Calculated properties

gaseous GeCl(NMe2)2 (name: chlorobis(dimethylamido)germanium) was studied in binary-encounter-Bethe (BEB) theory on G0W0 levels//ωB97X-D3(BJ) (remark: this method missed its lab check), where its maximum total EI cross section equals 24.4 Å².